## corundum-type Ga2O3, F dopant on an O site (F_{O}), charge +1
DFT-r2SCAN results
F displacement from the ideal lattice site: 0.13 Å

## zinc-blende AsGa (space group F-43m, #216), F dopant on an As site (F_{As}), neutral, F relaxed off the site, like an interstitial beside a vacancy
DFT-r2SCAN results
F displacement from the ideal lattice site: 1.17 Å